Simulation summary

alpha-quartz SiO2 in P3_221, aluminum atom occupying a silicon lattice site, in its lowest form at each charge
functional: DD-r²SCAN
remark: the supercell may bias an open shell's anisotropy; not checked against measurements
gradient of formation energy against tensile biaxial strain, (001) plane, charge +1, p-type limit (E_F at VBM): -9 meV/%
strain derivative of the defect formation energy for uniaxial stress along [100] (tensile strain positive), charge state +1, E_F at the VBM, minimum over defect orientations: -12 meV/%
max ∂E_form/∂ε for [100] uniaxial stress, tension positive, maximum taken over orientations, charge state q = +1, ε_F = VBM: 12 meV/%

InGaZnO4 in P2/m, Si on Ga's site next to interstitial O, with its cations ordered, in its lowest form at each charge
functional: DD-r²SCAN
remark: the pair may not be bound; the supercell may bias an open shell's anisotropy; not checked against measurements
gradient of formation energy against tensile biaxial strain, (001) plane, charge +2, p-type limit (E_F at VBM): 176 meV/%
strain derivative of the defect formation energy under uniaxial tension along [100], charge state +2, Fermi level at the VBM: 10 meV/%

beta-Si3N4, osmium atom occupying a silicon lattice site, in its lowest form at each charge
functional: r2SCAN meta-GGA
remark: the supercell may bias an open shell's anisotropy; not checked against measurements
gradient of formation energy against tensile biaxial strain, (001) plane, charge -1, p-type limit (E_F at VBM): -191 meV/%
strain derivative of the defect formation energy for uniaxial stress along [100] (tensile strain positive), charge state -1, E_F at the VBM, minimum over defect orientations: -200 meV/%
max ∂E_form/∂ε for [100] uniaxial stress, tension positive, maximum taken over orientations, charge state q = -1, ε_F = VBM: 21 meV/%

monoclinic HfO2 in P2_1/c, pair made of a nitrogen atom occupying an oxygen lattice site and a titanium atom occupying a hafnium lattice site, in its lowest form at each charge
functional: HSE06 hybrid DFT
remark: the supercell may bias an open shell's anisotropy; not checked against measurements
gradient of formation energy against tensile biaxial strain, (001) plane, charge +2, p-type limit (E_F at VBM): 107 meV/%
strain derivative of the defect formation energy under uniaxial tension along [100], charge state +2, Fermi level at the VBM: 59 meV/%